Calculated properties

Compound  System  Functional  Remark  Result
TaCl₅(ads) → TaCl₄(ads) + Cl(ads) on Al-terminated Al₃Ta(110)  -  optB88-vdW//rev-vdW-DF2  this method puts whole depositions too far uphill; the program warned about an electronic state  reaction energy with each species adsorbed separately -0.94 eV
loss of one H from SiH₂OC(CH₃)(CHC(CH₃)(O))* to form SiHOC(CH₃)(CHC(CH₃)(O))* and H* on Si-terminated CoSi₂(111)  -  optB88-vdW//rev-vdW-DF2  not checked against measurements  reaction energy with each species adsorbed separately -0.32 eV
fluorinated α-phase Al₂O₃(0001) with 15.3 F per square nanometre  ligand transfer F* + Ga(CH3)3 → CH3* + GaF(CH3)2, which hands CH3 to a top Al atom (originally bonded to 3 O and 3 F), 1.37 nm² surface cell  rev-vdW-DF2//r2SCAN+rVV10  not checked against measurements; other bonds change too  overall reaction energy, separated reactants to separated products 1.50 eV; ΔE from separated reactants to adsorbed products, prior to desorption 0.74 eV; ΔE_des of the gaseous product 0.76 eV
SiBr₄(ads) → SiBr₃(ads) + Br(ads) on HfSi(210) (Si termination, b < c < a setting)  -  r2SCAN+rVV10//rev-vdW-DF2  not checked against measurements  reaction energy with each species adsorbed separately -2.43 eV
clean Ru(0001)  reaction AlEt3 → AlEt2* + Et* (AlEt3 = triethylaluminium) at a full inhibitor layer of (dimethylamino)trimethylsilane (bound by SiMe3(NMe2) → SiC5H14N* + ½ H2; 1.9 per nm²), less one molecule per cell,, 1.57 nm² supercell  r2SCAN+rVV10  not checked against measurements; other bonds change too  reaction energy with the products still adsorbed, referenced to the separated reactants -2.75 eV
bare TiN(100) surface  reaction [C5H7O2]* + WF6 → F* + [C5H7O2]WF5* at a full inhibitor layer of acetylacetone (enol) (bound by Hacac → C5H7O2* + ½ H2; 3.4 per nm²), less one molecule per cell,, 1.78 nm² supercell  optB88-vdW//r2SCAN+rVV10  not checked against measurements; other bonds change too  reaction energy with the products still adsorbed, referenced to the separated reactants -2.98 eV
N(CH₃)₂ ligand loss from adsorbed Al(N(CH₃)₂)(acac) giving surface-bound Al(acac) and N(CH₃)₂ species on Al₃Sc(111) (Al/Sc-terminated)  acac: acetylacetonate  r2SCAN+rVV10//rev-vdW-DF2  this method puts whole depositions too far uphill  reaction energy with each species adsorbed separately 0.58 eV
the reaction SiH2N(C(CH3)(NCH3))(CH3)* → SiHN(C(CH3)(NCH3))(CH3)* + H* on Co(0001)  -  r2SCAN+rVV10//rev-vdW-DF2  not checked against measurements  reaction energy with each species adsorbed separately -0.06 eV
CH₃CH(CH₃)NCCH₃(ads) → CH₃CH(CH₃)NCCH₂(ads) + H(ads) on NiAl(110) with mixed Al/Ni termination  -  RPBE//rev-vdW-DF2  not checked against measurements  reaction energy with each species adsorbed separately 0.65 eV
Mo(110) with 3.6×10¹⁴ Cl/cm² on its terrace  etch step *MoOCl3 + *Cl → MoOCl4(g) (the Mo is an adatom, and takes Cl from the terrace), 1.12 nm² surface cell  rev-vdW-DF2//r2SCAN+rVV10  not checked against measurements; its electronic state is in doubt  reaction energy with the separated products as the final state 6.63 eV; reaction energy, final state the adsorbed product in its most stable form found 0.60 eV
amorphous InGaZnO₄ with a surface OH concentration of 6.9 per nm²  reaction O-H* + O-Hf(NMe2)3* → (O)2Hf(NMe2)2* + HNMe2 (later ligand exchange; following O-H* + Hf(NMe2)4 → O-Hf(NMe2)3* + HNMe2; the grafted Hf is bonded to one O and one OH of the surface), 1.16 nm² surface cell  r2SCAN+rVV10  not checked against measurements; may be largely strain; one patch of a glass that a learned potential made; other bonds change too  ΔE to the non-interacting products (reaction energy) 0.20 eV; reaction energy to the adsorbed products, before desorption -0.68 eV; energy of desorption of the gaseous product 0.89 eV
clean Cu(111)  reaction [C2H3O2]* + Ru(dmbd)(CO)3 → [C2H3O2]Ru(dmbd)(CO)2* + CO (Ru(dmbd)(CO)3 = tricarbonyl(2,3-dimethylbutadiene)ruthenium) at a full inhibitor layer of acetic acid (bound by AcOH → C2H3O2* + ½ H2; 6.7 per nm²), less one molecule per cell,, 1.48 nm² supercell  rev-vdW-DF2//r2SCAN+rVV10  not checked against measurements  reaction energy with the products still adsorbed, referenced to the separated reactants 0.96 eV; overall reaction energy, separated reactants to separated products 1.07 eV